## LaPd2GeSb (P4/nmm), (110) surface, 6.7 Å film
r²SCAN+SOC results
electron work function: 4.04 eV

## Sr2MgIn2 (P4/mbm), (100) surface, 15.8 Å film
HSE06 hybrid DFT results
electron work function: 2.58 eV

## Ir2Rh, (001) film, about 11 Å thick, with Au for the outermost Rh
HSEsol results
electron work function: 5.67 eV

## (010)-oriented Sc6Se5 surface (#12), film thickness 11.3 Å
r2SCAN meta-GGA results
electron work function: 3.36 eV

## (001)-oriented Nb2Sn3 surface (#64), film thickness 10.6 Å
HSE06 hybrid DFT results
electron work function: 4.22 eV

## (010)-oriented IrSb2 surface (#14), film thickness 13.1 Å
DFT (PBEsol) results
electron work function: 4.71 eV

## CaPd2GeSi (I4mm), (100) surface, 8.4 Å film
v2-sregTM results
electron work function: 4.12 eV

## (110)-oriented In2Ge surface (#225), film thickness 7.2 Å
r2SCAN meta-GGA results
electron work function: 4.17 eV

## (010)-oriented Pd5CuGa6 surface (#65), film thickness 19.5 Å
SOGGA results
electron work function: 4.71 eV

## (10-11)-oriented PtAg surface (#164), film thickness 9.3 Å
N12 results
electron work function: 4.36 eV

## (110)-oriented ordered TiIn0.8Al0.2 surface (#123), film thickness 8.3 Å
HSE12s results
electron work function: 4.21 eV

## (100)-oriented AuAg8 surface (#139), film thickness 4.3 Å
DFT (PBEsol) results
remark: doubtful
electron work function: 4.33 eV

## (100)-oriented Y2Pd2Ga surface (#127), film thickness 11.2 Å
HISS results
electron work function: 3.13 eV

## WReSe3S, two-dimensional structure
r2SCAN meta-GGA results
remark: doubtful
electron work function: 4.11 eV

## (001)-oriented In2Al surface (#15), film thickness 11.1 Å
HSE06 hybrid DFT results
electron work function: 3.95 eV

## (101)-oriented MgPd5Ag4 surface (#123), film thickness 6.2 Å
HSE06 hybrid DFT results
electron work function: 4.37 eV